DFT results

Task: estimate the PBEsol result for Ti2VC3 in Immm.
Answer: volume 9.5 Å³/atom

Q: What does r2SCAN give for ordered In0.25Ga0.375Al0.375N in Pm ((001) in-plane biaxial strain of -1%)?
A: The volume is 11.9 Å³/atom.